Simulation summary

Within HISS, rhombohedral Ga<sub>7</sub>P<sub>5</sub>Sb<sub>2</sub> (space group R3m) is found to have a V/N of 22.2 A^3/atom.

tetragonal WNi (space group P4/mmm) was studied in LDA, where its V/N equals 12.7 A^3/atom.

tetragonal Cu<sub>2</sub>GaAlSe<sub>4</sub> (space group I-4) was studied in PBEsol, where its V/N equals 21.4 A^3/atom.

Within PBEsol, AuCuAl2O4 (space group P-6m2) is found to have a V/N of 10.5 A^3/atom.

In4NP3 (space group R3m) (+2% biaxial strain in the (0001) plane) was studied in HSEsol, where its V/N equals 23.0 A^3/atom.

Ta2Mo3 (space group Fmmm) was studied in r2SCAN+SOC, where its V/N equals 16.5 A^3/atom.

Within vdW-DF2, cubic Rb<sub>3</sub>PSe<sub>4</sub> (space group I-43m) is found to have a V/N of 36.8 A^3/atom.

tetragonal TiSnO<sub>4</sub> (space group I-4m2) was studied in PBEsol, where its V/N equals 12.7 A^3/atom.